First-principles data

In$_3$GaAs$_3$Sb [Pmm2, No. 25] | MACE-MPA-0 (machine-learned potential) | formation energy from the elements -0.2 eV atom⁻¹
Mg2PtZn [P63/mmc] | SevenNet-0 (machine-learned potential) | formation energy from the elements -0.6 eV atom⁻¹
Zn$_4$S$_2$SeTe [Pm, No. 6] | AM05 (remark: doubtful: it includes the strain energy of another functional's geometry) | formation energy from the elements -0.6 eV atom⁻¹
HfW2Si2C5 [R3m] | PET-OMat-S (machine-learned potential) | formation energy from the elements 0.2 eV atom⁻¹
intermetallic TaW$_3$Mo$_4$ [Pmmm, No. 47] | GGA-PBEsol | formation energy from the elements -0.1 eV atom⁻¹
AgTl2AlF6 [Fm-3m] | MS2 (remark: doubtful: it includes the strain energy of another functional's geometry) | formation energy from the elements -2.2 eV atom⁻¹
CsKPdI4 [Pmmm] | r²SCAN | formation energy from the elements -1.3 eV atom⁻¹
α-ferric fluoride | GGA-PBEsol (remark: not the ground state) | formation energy from the elements -2.1 eV atom⁻¹ [experimental value: formation enthalpy -1042 kJ/mol (298 K)]